[HSE06] Ge5Te6 (space group R-3m): energy of formation = -0.03 eV/atom
[the study of a defect in HSE06 (with r2SCAN's lattice and size correction)] ZnBe2Se3 (space group Cc), Si on Zn's site: defect's donor level by HSE06, below the conduction-band bottom = 1.56 eV, defect's acceptor level by HSE06, above the valence-band top = 3.07 eV, defect's deepest level by HSE06, from the nearer band edge = 1.76 eV
[r2SCAN] CaPt5 (space group P6/mmm, no. 191), (30-31) surface: work function = 4.60 eV
[r2SCANh] AgCd2AlO4 (space group I-42m, no. 121): calculated least direct gap = 1.50 eV, density = 6.18 g/cm³, energy above competing phases = 84 meV/atom
[r2SCAN+rVV10] CsPr(CO3)2 (space group C2/c, no. 15): bulk modulus = 58 GPa
[r2SCAN] Ti6PtSb (space group Pm-3, no. 200), (321) surface: surface energy = 1.99 J/m2
[r2SCAN+rVV10] ordered CdSe0.2S0.8 (space group Cmc21, no. 36), (110) surface: surface energy = 0.53 J/m2
[r2SCAN] FeSi-type osmium monosilicide: density = 13.46 g/cm³, energy above competing phases = -2 meV/atom, cohesive energy = 6.73 eV/atom; vs expt.: density 13.71 g/cm³ (FeSi type)
[r2SCAN+rVV10] Zr5Sb3Se (space group P63/mcm): bulk modulus = 121 GPa
[r2SCAN+rVV10] B2 IrAl (space group Pm-3m), (211) surface: work function = 4.93 eV
[r2SCAN+rVV10] Sn6GeO8 (space group F-43m, no. 216): bulk modulus = 41 GPa
[r2SCAN+rVV10] Pb8Sn7IrTe16 (space group Cm): volume = 32.3 Å³/atom
[RPBE] CaIrIn5 (space group P4/mmm, no. 123): adsorption energy of C by RPBE = 3.304 eV, adsorption energy of CH3 by RPBE = 1.01 eV, adsorption energy of C less that of CH3 by RPBE = 2.29 eV
[r2SCAN+U] PbMn2F6 (space group Pnma, no. 62), neutral manganese vacancy defect, Mn-rich: defect formation energy = 5.08 eV
[r2SCAN+U] FeTa3S6 (space group P6322, no. 182): shear modulus = 57 GPa, Young's modulus = 139 GPa
[r2SCAN] YZrCo7 (space group R-3m, no. 166), (01-15) surface: surface energy = 2.21 J/m2
[r2SCAN+rVV10] SrPd4Bi12 (space group Im-3), neutral Sr vacancy, Sr-rich: defect formation energy = 2.51 eV
[r2SCAN] SrAgSn (space group Pnma, no. 62): shear modulus = 27 GPa, Young's modulus = 69 GPa
[r2SCAN] baryte (barium sulphate): bulk modulus = 59 GPa; vs expt.: bulk modulus 52.9 GPa (orthorhombic, single crystal, 288 K, Reuss value from single-crystal elastic constants)
[r2SCAN+U] Ca3FeAlZr2SiO12 (space group I-42d, no. 122): bulk modulus = 133 GPa
[RPA, on RPBE's structures] Pt3CuAl (space group Cmmm, no. 65), (100) surface, sites: 2: adsorption energy of CO in the RPA = -1.40 eV
[HSE06] tephroite (dimanganese silicate): calculated band gap = 3.80 eV
[r2SCAN+U] vanadomalayaite (CaVSiO5): density = 3.68 g/cm³, energy above competing phases = -4 meV/atom
[r2SCAN] CaTiF5 (space group C2/c): energy of formation = -3.90 eV/atom
[HSE06] La3YO6 (space group Ia-3, no. 206), neutral oxygen vacancy defect: change of the net moment by a vacancy = 0.00 μB
[r2SCAN+U] Ca3Mo2O7 (space group Cmc21, no. 36): net moment = 0.00 μB/atom
[r2SCAN] Mn2V3O8 (space group P63mc): energy of formation = -2.44 eV/atom
[r2SCAN] NaCu2Al3 (space group P6/mmm, no. 191): volume = 16.8 Å³/atom
[r2SCAN] BaNd2S4 (space group Pnma, no. 62): volume = 27.7 Å³/atom
[r2SCAN] HfW15Ru48 (space group Fmm2): net moment = 0.00 μB/atom
[r2SCAN] Sc2SnO2 (space group I4/mmm, no. 139), (102) surface: surface energy = 0.88 J/m2
[r2SCAN+rVV10] Rb2TeSe4 (space group C2/m, no. 12): density = 4.55 g/cm³, cohesive energy = 2.88 eV/atom